Crystal & Space group & System & Method & Remark & Result \\
\hline
WTi3C4 & I4/mmm & (100) surface, 4.3 Å film & r2SCAN+SOC & doubtful: it includes the strain energy of another functional's geometry & E_surf 1.79 J/m2 \\
Hf₃AlN & Cmcm & substitutional Pb impurity at the Hf site (14-fold site), substitution level 1/18 & r2SCAN+rVV10+SOC & - & density of states N(E) averaged over approximately E_F ± 0.4 eV 0.503 states/eV per atom \\
ScInS₃ & - & ultrathin sheet & GGA-PBEsol & - & VBM depth below vacuum 6.41 eV \\
MgPd₂Cu & Fm-3m & (110)-oriented surface, 4.3 Å slab & GGA-PBEsol & - & density of states N(E) averaged over approximately E_F ± 0.2 eV 0.294 states/eV per atom \\
Pd₂NiTe₆ & P-31m & - & GGA-PBEsol & doubtful & density of states N(E) averaged over approximately E_F ± 0.2 eV 0.421 states/eV per atom \\
W₂Mo₃S₁₀ & Cm & ultrathin sheet, 1 ML & r2SCAN+D3(BJ) & - & mean nearest-neighbour distance 2.402 Å; geometric thickness (center to center of the outermost atoms) 3.120 Å; lattice constant a 3.172 Å; b lattice parameter 27.47 Å \\
Y₃Sc₂ & R-3m & neutral Y antisite on the Sc site, Y-rich environment, 35 atoms per supercell & r2SCAN+SOC & doubtful: it includes the strain energy of another functional's geometry & E_f 0.18 eV \\
SO₃ & P2₁/c & substitutional Sb impurity at the S site, dopant: Sb, 25% & HSE06+D3 & doubtful & calculated maximum gap around the Fermi energy 2.468 eV \\
Sn₃O₄ & P2₁/c & substitutional Te impurity at the Sn site (3-fold site), substitution level 1/12 & GGA-PBEsol & doubtful: it includes the strain energy of another functional's geometry & substitutional energy 2.76 eV \\
Zr₄PtGa₃ & Pmm2 & neutral Ga-site vacancy (site 2 of 3), 32-atom supercell & r2SCAN meta-GGA & - & density of states N(E) averaged over approximately E_F ± 0.4 eV 0.705 states/eV per atom \\
Ta₄MoWO₁₂ & C2/m & - & PET-OMat-S (machine-learned potential) & doubtful: the cell and its end members may not have kept one structure & E_mix (ref. Ta₂MoO₆ and Ta₂WO₆, both P-31m) -0.124 meV atom⁻¹ \\
ZrSn₂SSe₅ & Cm & - & PET-OMAD-S+D3(BJ) (machine-learned potential) & - & formation energy per atom -0.69 eV atom⁻¹ \\